Computed values

* gaseous ZrCl4(PH3), name: tetrachloro(phosphine)zirconium: binary-encounter-Bethe (BEB) theory on Hartree-Fock orbitals with an ωB97M-V threshold (remark: not checked against measurements; Hartree-Fock's electronic state may differ from DFT's) peak total electron-impact ionization cross section 19.9 Å², electron energy at the peak of the ionization cross section 70 eV
* amorphous Si3N4 surface with 4.3 NH2 and 4.3 NH groups per nm², O atom (bonded to O, and to Si of the surface) of intact adsorbed O3, adsorbate coverage of 0.86 per nm²: PBEsol ΔSCF on r2SCAN+rVV10 geometries (remark: not checked against measurements; one small patch, and a learned potential made the glass; the surface is metastable, as it has a lower form; at best metastable, as a reacted form is lower; less sure, as electrons probably drifted into a level that the hole pulls down) core-level O 1s binding-energy shift (relative to O bonded to O in gaseous O3) -5.14 eV
* rutile TiO2 with 1 Mg for Ti and 1 O vacancy in 8 formula units, lowest arrangement found, (001) film at +2% biaxial strain, space group Cm, the ideal rutile cell's axes a ≤ b, single domain at 0 K and fixed strain: r2SCAN+rVV10 with PBEsol's Born charges and ε∞ (remark: this method missed its lab check; functionals disagree on whether it's polar; the cell is polar, so this may be a frozen ferroelectric's response; undoped rutile TiO2 comes out much too soft) permittivity between fields of ±1 MV/cm (normal to the film) 109, polarization induced by 1 MV/cm (normal to the film, in the stiffer sense) 8.18 μC/cm², energy density stored at 1 MV/cm (normal to the film, in the stiffer sense) 3.82 J/cm³
* amorphous InGaZnO4 (cooled at 270 K/ps), O atom (bonded to 2 In and 1 Zn; 2.28 Å from the defect) at an O vacancy holding one H (charge +1; as H on metal; the missing O was bonded to 1 In and 3 Zn; nearest metals Zn at 1.9 Å, Zn at 2.3 Å, In at 2.6 Å, Zn at 2.9 Å and Ga at 3.2 Å): DFT (r2SCAN) (remark: such values missed their lab check; a learned potential made the glass; includes a lasting rearrangement of the glass) quadrupole coupling C_Q of ¹⁷O 5.75 MHz, field-gradient asymmetry η 0.37
* hydrogen interstitial close to the amorphous ZrO2/amorphous Al2O3 interface, 0.6 Å from interface 1 on the amorphous Al2O3 side, bonded to 1 O when charged +1 and to 1 Al + 1 Zr when charged -1, EF at the valence-band top of amorphous ZrO2, relative to molecular H2: DFT (r2SCAN) (remark: one site in one model; not checked against measurements) formation energy (charge +1) -2.41 eV, formation energy (charge -1) 3.64 eV
* amorphous HfO2/amorphous In3GaZn2O8 heterostructure, O atom (bonded to 3 Hf at 1.99 to 2.61 Å and 1 Ag at 2.35 Å; bonded to the added Ag; 1.2 Å into the amorphous HfO2 from the interface) at interstitial Ag (charge +1; 0.5 Å into the amorphous In3GaZn2O8 from the interface) in a stack: r2SCAN ΔSCF on HSE06 geometries (remark: atoms' shifts narrowly missed their lab check; one small model of the interface; includes a wider rearrangement of the stack; atoms move off their sites) core-level O 1s binding-energy shift (relative to the same atom without the defect) 0.31 eV
* hydroxylated m-ZrO2(-111) surface (4.5 bridging OH/nm²), reaction O-H* + Mo(NtBu)2(NMe2)2 → O-Mo(NtBu)2(NMe2)* + HNMe2 (Mo(NtBu)2(NMe2)2 = bis(tert-butylimido)bis(dimethylamido)molybdenum), at a gas pressure of 10 Pa, in a 1.33 nm² simulation cell: transition-state theory on rev-vdW-DF2//r2SCAN+rVV10 (remark: this method missed its lab check on sticking probabilities; a lower path may exist; includes a rearrangement of the surface) Arrhenius activation energy of the reaction from the adsorbed state (250 °C) 0.49 eV, log10 of the rate constant of the reaction from the adsorbed state in s⁻¹ (250 °C) 8.5
* clean (100) surface of TiN, reaction [C4H9S]* + Ru(C6H6)(chd) → [C4H9S]Ru(C6H6)* + chd (Ru(C6H6)(chd) = (benzene)(1,3-cyclohexadiene)ruthenium) at a full inhibitor layer of butanethiol (bound by BuSH → C4H9S* + ½ H2; 5.6 per nm²), less one molecule per cell,, at a gas pressure of 10 Pa, in a 1.78 nm² simulation cell: transition-state theory on optB88-vdW//r2SCAN+rVV10 (remark: not checked against measurements; a higher saddle may lie on the way; from a constrained structure, not a true saddle; the reference layer relaxed to a lower form; with estimated vibrations) log10 of the net rate per site in s⁻¹, ignoring competing reactions (150 °C) -42.0, log10 of the net rate per site in s⁻¹, ignoring competing reactions (250 °C) -34.2, log10 of the net rate per site in s⁻¹, ignoring competing reactions (350 °C) -28.8
* anatase TiO2:Al,Cl (1 Al replacing Ti, 1 Cl replacing O, 16-formula-unit cell), lowest in energy of the arrangements tried, cell shape and volume relaxed, space group P1: HSE06 on r2SCAN+rVV10 geometries (remark: not checked against measurements) calculated band gap 3.66 eV
* GaP (space group F-43m, No. 216), cleavage fracture on (110) planes, cleaved between atomic layers 1.93 Å apart, each surface terminated by both Ga and P: PBEsol on rescaled r2SCAN geometries (remark: not checked against measurements) relaxed work of separation (both faces together, in the 1×1 cell) 1.778 J/m², rigid work of separation (both faces together, unrelaxed) 2.86 J/m², peak traction (in rigid separation, estimated at r2SCAN's peak opening) 19.3 GPa
* reaction of adsorbed cyclo[C(CHCH2)CHCHCHCHCH] with adsorbed O to adsorbed cyclo[C(CHCH)CHCHCHCHCH] and OH on Ru(10-15): optB88-vdW//rev-vdW-DF2 (remark: the same calculation in rev-vdW-DF2 missed its lab check) activation barrier from the separately adsorbed reactants 1.69 eV
* gas-phase dissociative electron attachment e⁻ + GeHMeCl → GeMeCl⁻ + H: PBE0-D3(BJ)//ωB97X-D3(BJ) (remark: not checked against measurements) thermochemical threshold energy at 0 K 0.80 eV
* YPd (space group Cmcm, No. 63), (111)-oriented single crystal, current direction [1-10], completely diffuse boundary scattering at the surfaces: r2SCAN + a Boltzmann size-effect model (remark: not checked against measurements; its bulk resistivity comes from a calculation that missed its lab check) thin-film resistivity at 295 K (5 nm thick) 53.4 μΩ cm, thin-film resistivity at 295 K (10 nm thick) 39.2 μΩ cm, thin-film resistivity at 295 K (20 nm thick) 32.0 μΩ cm
* gaseous WCl4Br⁺, singlet, cation of: bromotetrachlorotungsten: ωB97X-D3(BJ) shortest W-Cl distance (center to ligand) 2.200 Å, longest W-Cl distance (center to ligand) 2.233 Å, W-Br distance 2.322 Å, smallest Br-W-Cl angle 92 degrees, largest Br-W-Cl angle 118 degrees, smallest Cl-W-Cl angle 89 degrees
* loss of NH3 from GaCl(NH3) to give GaCl in the gas phase: r2SCAN-D4//ωB97X-D3(BJ) (remark: not checked against measurements) bond dissociation energy at 0 K 0.43 eV
* interstitial B at the metastable form of the Σ5 (310)[001] symmetric tilt grain boundary in θ-CuAl2, one solute atom per 0.91 nm²: RPBE (remark: not checked against measurements) Rice-Wang change in the work of separation per solute atom (negative if embrittling) (solute at its most stable site on either fracture surface) 0.14 eV
* near-surface diffusion of atomic O into the Cu(110) slab, 1.8 O/nm², most stable site at depth ≤ 2.15 Å → most stable site at 2.15–4.3 Å depth: r2SCAN+rVV10 on rescaled rev-vdW-DF2 geometries overall barrier (without zero-point energy) 0.76 eV
* TiB2 (space group P6/mmm, No. 191), bound H–vacancy pair, with the vacancy on the Ti site,, H coordinated by 1 B: DFT (r2SCAN) (remark: not checked against measurements) binding energy of interstitial H to the vacancy (positive if they attract, without zero-point energy) 1.17 eV, binding energy of interstitial H to the vacancy (positive if they attract, with zero-point energy) 1.22 eV
* SiO2 glass, reaction Si-O + NH3 → Si-NH2 + H-O of one molecule with one Si-O bond, one bond chosen as representative, 1.61 Å long, coordination 4 O at the attacked Si and 2 Si at the leaving O, angle at that O 158°: r2SCAN+rVV10 (remark: a learned potential made the glass; other bonds change too) zero-point correction to the energy of the molecule beside the bond before it reacts (relative to the free gas and the empty glass) 0.16 eV
* p(2×2) asymmetric-dimer reconstruction of clean Si(100), F atom (in C4F6, which has no bond to the surface; bonded to C; F-C 1.35 Å; one of 4 alike) of reacted octafluorocyclobutane (split into C4F6 (with no bond to the surface) and 2 × F (on Si)), adsorbate coverage of 0.85 per nm²: PBEsol ΔSCF on r2SCAN+rVV10 geometries (remark: not checked against measurements; other products may be lower) core-level F 1s binding-energy shift (relative to F bonded to C in gaseous C4F8) -1.66 eV
* a-GaZnO (Ga:Zn = 5:1), O atom (bonded to 3 Ga; 3.93 Å from the defect) at interstitial H (charge -1; as a hydroxyl; nearest metals Ga at 2.3 Å, Zn at 2.8 Å, Ga at 3.0 Å, Ga at 3.1 Å and Ga at 3.1 Å): DFT (r2SCAN) (remark: not checked against measurements; a learned potential made the glass; metals trap two of the electrons, and in HSE06 such forms are almost never as stable as charge +1; without the cell's charged background, about 0.2 eV higher per unit of positive charge; with the core hole its sign may differ) initial-state O 1s binding-energy shift (relative to its element's mean in the defect-free film) 0.33 eV, initial-state O 1s binding-energy shift (relative to the same atom without the defect) -0.49 eV
* cleavage of the GeH2–Cl bond in gas-phase GeH2Cl: CCSD(T)//ωB97X-D3(BJ) (remark: not checked against measurements) bond dissociation energy at 0 K 2.96 eV
* Cl⁻ formation from gaseous B(SiH3)Cl2 by electron-induced ion-pair dissociation, leaving B(SiH3)Cl⁺: r2SCAN-D4//ωB97X-D3(BJ) (remark: not checked against measurements) thermochemical threshold energy at 0 K 8.42 eV
* reaction Ti(N(CH3)2)2Cl2(g) + 4 SiHCl3(g) → TiSi2(s) + 2 SiCl4(g) + 2 CH3NCH2(g) + 6 HCl(g): ωB97M(2) with measured sublimation enthalpies and rev-vdW-DF2's formation energy of the solid (remark: the same calculation in ωB97M-V missed its lab check) reaction enthalpy at 298 K 6.70 eV